With r²SCAN+U shifted to the HSE06 gap, we obtain for CaCrP2O7 (space group P-1) a RI at 589 nm (39° from the c axis) of 1.66, a RI at 589 nm (vibration direction 47° from a) of 1.67 and a refractive index at 589 nm for light polarized at 13° to b of 1.69.
With r²SCAN+rVV10, we obtain for C30H22N4O8 (space group P-1) an effective mass of holes at 5° to the a-axis of 10 m0 and a mh* (19° from c*) of 21 m0.
With r²SCAN+rVV10, we obtain for C18H12F4 (space group P-1) a second-order elastic constant C24 of 9.8 GPa, a second-order elastic constant C25 of -4.4 GPa, a second-order elastic constant C26 of -9.1 GPa, a second-order elastic constant C34 of -0.9 GPa, a second-order elastic constant C35 of -1.4 GPa and a second-order elastic constant C36 of -2.6 GPa.
Calculations on Mn2O4Zn (space group I41/amd) with GW (G₀W₀@r²SCAN) yield a calculated band gap of 2.4 eV. As measured, Mn2O4Zn (I41/amd) has a band gap of 1.7 eV (spinel, p-type).